DFT (r2SCAN) predicts that tetragonal intermetallic CaSc2Ni [No. 129] has a formation enthalpy of -0.09 eV/atom.
r2SCAN+rVV10 gives NiAs-type TiAs [P63/mmc] a formation enthalpy of -1.07 eV/atom.
DFT (r2SCAN) predicts that monoclinic gadolinium scandium oxide (GdSc3O6) [No. 7] has a formation enthalpy of -3.79 eV/atom.
DFT-PBEsol gives rhombohedral titanium chromium carbide (Ti15CrC8) [No. 160] a formation enthalpy of -0.66 eV/atom.
r2SCAN+rVV10 predicts that Ag3Ga2P3 [Pm] has a formation enthalpy of -0.20 eV/atom.
hybrid DFT (HSE06) gives rhombohedral lanthanum copper rhenium oxide (LaCuRe2O6) [No. 155] a formation enthalpy of -1.73 eV/atom.
DFT (r2SCAN) gives triclinic zirconium molybdenum oxide (ZrMo2O5) [No. 2] a formation enthalpy of -2.55 eV/atom.
r2SCAN+U predicts that orthorhombic lead copper oxide (PbCuO2) [No. 74] has a formation enthalpy of -1.03 eV/atom.